First-principles data

SevenNet-0 (machine-learned potential) predicts that the (100) surface of Zn₂Al₅ intermetallic [C2/m] (t_film = 4.7 Å) has a surface energy of 0.7 J/m².